formula; case; theory; remark; E(0/-1) − EV, with EV of GaN [eV]
Fe at the Ga site near the GaN(0001) interface with Al2O3 on top; depth 3.4 Å in the GaN, Ga-polar (0001) face against Al2O3, interface 1; DFT (r2SCAN); "one site in one model; one charge is only metastable"; 2.43